First-principles data

Crystal; System; Functional; Remark; Result
bare α-Al2O3(0001); "Cl atom (bonded to Al of the surface) of the adsorbed product of the step SiCl3* → SiCl2* + Cl* (earlier: Si2Cl6 dissociates at its bond to SiCl3; SiCl3 = trichlorosilyl), coverage 0.73 per nm²"; HSE06 ΔSCF on r2SCAN+rVV10 geometries; "its lab check passed, but had no case like this; the product may have lower forms"; Cl 2p3/2 core-level binding energy (CLBE, from the surface's pre-adsorption vacuum level, aligned to one measured peak) 203.62 eV
amorphous Ta₂O₅ surface at a coverage of 4.7 OH per nm²; "Cl atom (in Cl3Ta; bonded to Ta; accepting an H bond from O; one of 3 alike) of the adsorbed product of the step O-H* + O-TaCl4* → (O)2TaCl3* + HCl (earlier: TaCl5 binds at O-H and loses Cl as HCl), surface concentration Γ = 0.79 nm⁻²"; r2SCAN ΔSCF on r2SCAN+rVV10 geometries; "its lab check passed, but had no case like this; one small patch, and a learned potential made the glass; the surface is metastable, as it has a lower form; the product may have lower forms"; Cl 2p3/2 core-level binding energy (CLBE, from the surface's pre-adsorption vacuum level, aligned to one measured peak) 202.58 eV
clean Co(0001); "Cl atom (in Cl4Ta; bonded to Ta, and to Co of the surface; one of 2 alike) of the adsorbed product of the step TaCl5 → TaCl4* + Cl*, surface concentration Γ = 1.19 nm⁻²"; PBEsol ΔSCF on r2SCAN+rVV10 geometries; "its lab check passed, but had no case like this; the product may have lower forms"; E_B(Cl 2p3/2) (E_F = 0, calibrated to one experimental line) 198.77 eV
GaN(10-10), with one F on each top Ga and one H on each top N; "Cl atom (in Cl2MoO2; bonded to Mo; one of 2 alike) of reacted MoO2Cl2 (turned into Cl2FMoO2 (with F from the slab, on F and Ga)), surface concentration Γ = 1.01 nm⁻²"; r2SCAN ΔSCF on r2SCAN+rVV10 geometries; "its lab check passed, but had no case like this; other products may be lower"; Cl 2p3/2 core-level binding energy (CLBE, from the surface's pre-adsorption vacuum level, aligned to one measured peak) 204.57 eV
Si(111) with a full monolayer of F, one bound to each top Si atom; "Cl atom (in BCl2; bonded to B; one of 2 alike) of reacted BCl3 (split into BCl2F (with F from the slab, with no bond to the surface) and Cl (on Si)), surface concentration Γ = 0.87 nm⁻²"; HSE06 ΔSCF on r2SCAN+rVV10 geometries; "its lab check passed, but had no case like this; an idealized termination; other products may be lower"; Cl 2p3/2 core-level binding energy (CLBE, from the surface's pre-adsorption vacuum level, aligned to one measured peak) 206.12 eV
pristine monoclinic HfO₂(1̄11); "Cl atom (in Cl3Si; bonded to Si) of the adsorbed product of the step SiCl3* → SiCl2* + Cl* (earlier: Si2Cl6 dissociates at its bond to SiCl3; SiCl3 = trichlorosilyl), surface concentration Γ = 0.76 nm⁻²"; r2SCAN ΔSCF on r2SCAN+rVV10 geometries; "its lab check passed, but had no case like this; the product may have lower forms"; Cl 2p3/2 core-level binding energy (CLBE, from the surface's pre-adsorption vacuum level, aligned to one measured peak) 204.30 eV
bare (101) surface of anatase TiO₂; Cl atom (bonded to Ti of the surface) of reacted SiH2Cl2 (split into ClH2Si (on O and Ti) and Cl (on Ti)), surface concentration Γ = 0.86 nm⁻²; r2SCAN ΔSCF on r2SCAN+rVV10 geometries; "its lab check passed, but had no case like this; other products may be lower"; Cl 2p3/2 core-level binding energy (CLBE, from the surface's pre-adsorption vacuum level, aligned to one measured peak) 203.29 eV
bare TiN(100); Cl atom (bonded to Ti of the surface) of the adsorbed product of the step ZrCl4 → ZrCl3* + Cl*, coverage 0.86 per nm²; PBEsol ΔSCF on r2SCAN+rVV10 geometries; "its lab check passed, but had no case like this; the product may have lower forms"; E_B(Cl 2p3/2) (E_F = 0, calibrated to one experimental line) 198.02 eV